DFT results

| Crystal | Symmetry | Theory | Remark | Energy relative to the P3221 structure [meV/atom] |
|---|---|---|---|---|
| low cristobalite (silica) | - | PBE | - | -7.01 |
| tellurium | Cmmm, #65 | LDA | doubtful: it includes the strain energy of another functional's geometry | 16.21 |
| selenium | Pbam, #55 | LDA | doubtful: it includes the strain energy of another functional's geometry | 80.15 |
| NaCl-type mercury telluride | - | PBE+D3(BJ) | doubtful: it includes the strain energy of another functional's geometry | 25.77 |